Simulation summary

| Crystal | Symmetry | Case | Method | Remark | Specific surface energy [J m-2] |
|---|---|---|---|---|---|
| (010) SrRhBi surface | P2<sub>1</sub>/m, no. 11 | film thickness 11.3 Å | DFT-r2SCAN | - | 0.90 |
| (101) DyCuOSe surface | P4/nmm, no. 129 | film thickness 3.5 Å | DFT-PBEsol | not the ground state | 0.62 |
| Ru2CoNi2Al5 | P4/mmm | (110) surface, 8.3 Å film | DFT-PBEsol | - | 2.15 |
| AgAl | Fd-3m | (001) surface, 4.0 Å film | EAM (force field) | - | 1.06 |
| (001) Pb<sub>2</sub>STe surface | C2/m, no. 12 | film thickness 21.5 Å | DFT (LDA) | doubtful: it includes the strain energy of another functional's geometry | 0.45 |
| (010) Ir<sub>2</sub>Rh<sub>3</sub> surface | P2<sub>1</sub>/m, no. 11 | film thickness 7.6 Å | DFT-r2SCAN | - | 2.93 |
| (010) Ta<sub>2</sub>Nb<sub>3</sub>Ru surface | Cmmm, no. 65 | film thickness 13.6 Å | BEEF-vdW | doubtful: it includes the strain energy of another functional's geometry | 2.44 |
| (10-10) Hf<sub>2</sub>TiAl<sub>3</sub> surface | P6<sub>3</sub>/mmc, no. 194 | film thickness 13.9 Å | r2SCAN+SOC | doubtful: it includes the strain energy of another functional's geometry | 1.81 |
| (010) PtPdSi<sub>2</sub> surface | Pmc2<sub>1</sub>, no. 26 | film thickness 6.0 Å | DFT-PBEsol | - | 2.20 |
| (001) CsHg<sub>2</sub>GaSe<sub>4</sub> surface | I222, no. 23 | film thickness 4.6 Å | DFT-r2SCAN | - | 0.14 |
| SrHg3 | P63/mmc | (0001) surface, 5.1 Å film | DFT-r2SCAN | - | 0.51 |
| TiSiO4 | P21/c | (001) surface, 9.5 Å film | optPBE-vdW | doubtful: it includes the strain energy of another functional's geometry | 1.20 |
| (001) La<sub>2</sub>PdIn<sub>2</sub> surface | C2/m, no. 12 | film thickness 11.3 Å | DFT-r2SCAN | - | 0.80 |
| (010) indium bismuthide surface | Pmmn, no. 59 | film thickness 14.1 Å | DFT (LDA) | doubtful: it includes the strain energy of another functional's geometry | 0.55 |
| (10-10) Hf<sub>2</sub>CuZn<sub>6</sub> surface | P-3m1, no. 164 | film thickness 9.2 Å | DFT-PBEsol | - | 1.57 |
| (10-10) HfRhAs surface | P-62m, no. 189 | film thickness 5.7 Å | r2SCAN+D3(BJ)-ATM | - | 2.16 |
| (110) KTaN<sub>2</sub> surface | I-42d, no. 122 | film thickness 6.1 Å | SCAN+rVV10 | doubtful: it includes the strain energy of another functional's geometry | 1.93 |
| (100) Hf<sub>2</sub>CN surface | P4/nmm, no. 129 | film thickness 9.7 Å | DFT-r2SCAN | - | 3.52 |
| CeCoC2 | Cc | (010) surface, 7.8 Å film | DFT-r2SCAN | - | 1.46 |
| Cu3Si2 | R-3m | (10-11) surface, 9.3 Å film | DFT-PBEsol | - | 1.34 |
| Ag3Sn | Imm2 | (100) surface, 7.8 Å film | DFT-PBEsol | - | 0.83 |
| (010) PdCu<sub>4</sub> surface | C2/m, no. 12 | film thickness 5.5 Å | DFT-r2SCAN | - | 1.73 |
| InSbSe2 | R-3m | (11-20) surface, 18.7 Å film | DFT-PBEsol | - | 0.39 |
| (010) CuP<sub>4</sub> surface | P2<sub>1</sub>/c, no. 14 | film thickness 9.7 Å | DFT (LDA) | doubtful: it includes the strain energy of another functional's geometry | 0.76 |
| RhIn2 | Fm-3m | (311) surface, 11.4 Å film | PET-MAD-S 1.6 (machine-learned potential) | - | 1.24 |
| IrPTe | P213 | (001) surface, 9.0 Å film | DFT-PBEsol | - | 1.30 |
| (110) YScIn<sub>2</sub>N<sub>4</sub> surface | P4mm, no. 99 | film thickness 7.0 Å | DFT-r2SCAN | - | 1.00 |
| (110) Y<sub>2</sub>CoAl surface | P4/mmm, no. 123 | film thickness 7.2 Å | WC | doubtful: it includes the strain energy of another functional's geometry | 1.52 |
| (10-11) LaY<sub>4</sub>Al<sub>2</sub> surface | R-3m, no. 166 | film thickness 9.0 Å | PET-OMat-S (machine-learned potential) | - | 0.96 |
| (111) Pd<sub>6</sub>BBi<sub>2</sub> surface | Fm-3m, no. 225 | film thickness 9.6 Å | vdW-DF2 | doubtful: it includes the strain energy of another functional's geometry | 0.47 |
| (10-11) Au<sub>7</sub>Ag<sub>6</sub> surface | R-3m, no. 166 | film thickness 4.6 Å | EAM (force field) | - | 0.92 |
| LiAlSi2O6 | C2/c | (001) surface, 7.4 Å film | SevenNet-l3i5 (machine-learned potential) | - | 1.38 |